Q: What does LAK on r2SCAN geometries give for an In atom (bonded to 5 O; to 4 O without the defect; 2.39 Å from the defect) at interstitial H (charge -1; as a hydroxyl; nearest metals Ga at 2.4 Å, In at 2.4 Å, Zn at 2.4 Å, In at 2.7 Å and Ga at 3.4 Å) in amorphous InGaZnO$_{4}$ quenched at 3 K/ps (remark: such values missed their lab check, which had only other elements; a learned potential made the glass; metals trap two of the electrons, and in HSE06 such forms are almost never as stable as charge +1; includes a lasting rearrangement of the glass)?
A: The nuclear quadrupole interaction constant C_Q(¹¹⁵In) is -153 MHz.